Computed values

## Ir3Co (I4/mmm), -2% uniaxial strain along [001]
DFT-HSE06 results
calculated band gap: 0.00 eV